Calculated properties

With PBEsol, we obtain for the neutral La vacancy (12-fold site) in La3PdIn11 [P4/mmm] (30-atom cell, from the pure elements) a formation energy of 2.9 eV. Calculations on a neutral Ca vacancy in CaHg2 [P6/mmm] (36-atom cell, Hg-rich) with r²SCAN+SOC (remark: doubtful: it includes the strain energy of another functional's geometry) yield a formation energy of 0.7 eV. With HSE06, we obtain for the neutral C interstitial in Nb3Mo13 [Amm2] (32-atom cell, Mo-rich) (remark: doubtful: it includes the strain energy of another functional's geometry) a formation energy of 0.9 eV. With PBEsol, we obtain for a neutral Mg-on-Sr antisite in Sr2MgGa3Sn4 [P-4m2] (30-atom cell, from the pure elements) (remark: doubtful) a formation energy of 2.2 eV.